First-principles data

1. Ge2C3 (R-3m): DFT (LDA) electronic DOS in a window of about ±0.2 eV centered on the Fermi energy 0.165 states/eV per atom
2. monoclinic CoNi3GeSi3 (Pm, No. 6), strained +4.5% in shear between [100] and [010]: DFT-PBE electronic DOS in a window of about ±0.2 eV centered on the Fermi energy 0.282 states/eV per atom
3. cubic MgCu2 (Fd-3m, No. 227), at p = 5 GPa: DFT-PBEsol electronic DOS in a window of about ±0.2 eV centered on the Fermi energy 0.408 states/eV per atom, melting temperature Tm 1303 K; vs expt.: MgCu2 (Fd-3m) at ambient pressure: melting point = 800 °C, or 1073 K (cooling curves)
4. TaTe2, sheet: PW91 electronic DOS in a window of about ±0.2 eV centered on the Fermi energy 0.955 states/eV per atom
5. SrCoNO2 (P4/mmm): SCAN electronic DOS in a window of about ±0.2 eV centered on the Fermi energy 0.353 states/eV per atom, spin polarization P close to the Fermi level -4.12 %, maximum site-projected spin moment 0.976 μB
6. tetragonal Hf2CN (P4/mmm, No. 123), (100) biaxial strain, ε∥ = +3%, ε⊥ = 0: DFT-PBE electronic DOS in a window of about ±0.2 eV centered on the Fermi energy 0.238 states/eV per atom, mean Fermi velocity ⟨vF⟩ 8.572 10⁵ m/s, mean in-plane normal stress in the tension-positive convention 16.55 GPa
7. hexagonal MoZrN2 (P-6m2, No. 187), at the lattice parameters of HfZrN2: DFT-PBEsol electronic DOS in a window of about ±0.2 eV centered on the Fermi energy 0.688 states/eV per atom
8. W2ZrS6 (P3m1), -0.5% biaxial strain in the (0001) plane: PBE+D3(BJ) (remark: doubtful) electronic DOS in a window of about ±0.2 eV centered on the Fermi energy 0.137 states/eV per atom
9. hexagonal NiCu (P-6m2, No. 187): DFT-PBEsol (remark: doubtful) electronic DOS in a window of about ±0.2 eV centered on the Fermi energy 0.833 states/eV per atom
10. cubic platinum monogermanide (F-43m, No. 216): DFT-PBE electronic DOS in a window of about ±0.2 eV centered on the Fermi energy 0.440 states/eV per atom, mean Fermi velocity ⟨vF⟩ 9.109 10⁵ m/s, elastic tensor component C11 101.2 GPa, elastic tensor component C12 99.59 GPa, elastic tensor component C44 -1.00 GPa
11. tetragonal GaInY2As4 (P4/mmm, No. 123): DFT (r2SCAN) electronic DOS in a window of about ±0.2 eV centered on the Fermi energy 0.386 states/eV per atom
12. trigonal CoCuSbP (P3m1, No. 156), (11-20) biaxial strain, ε∥ = +2%, ε⊥ = 0: DFT (r2SCAN) electronic DOS in a window of about ±0.2 eV centered on the Fermi energy 0.498 states/eV per atom, mean Fermi velocity ⟨vF⟩ 5.179 10⁵ m/s, strain-induced change in total energy 9.422 meV per atom, mean in-plane normal stress in the tension-positive convention 4.560 GPa
13. monoclinic HfNiGeSi (Pm, No. 6), (001) biaxial strain, ε∥ = +2.4%, ε⊥ = 0: SCAN electronic DOS in a window of about ±0.2 eV centered on the Fermi energy 0.510 states/eV per atom
14. Pt4GeSi3 (Pm), -3.6% biaxial strain in the (100) plane, other dimensions held: DFT (LDA) electronic DOS in a window of about ±0.2 eV centered on the Fermi energy 0.235 states/eV per atom, strain-induced change in total energy 58.87 meV per atom, mean in-plane normal stress in the tension-positive convention -19.11 GPa
15. MnP-type palladium monosilicide (Pnma, No. 62), under biaxial strain of +1.5% in the (001) plane: DFT (r2SCAN) electronic DOS in a window of about ±0.2 eV centered on the Fermi energy 0.231 states/eV per atom
16. rhombohedral AuGaSSe (R3m, No. 160): optB88-vdW electronic DOS in a window of about ±0.2 eV centered on the Fermi energy 0.192 states/eV per atom, mean Fermi velocity ⟨vF⟩ 3.415 10⁵ m/s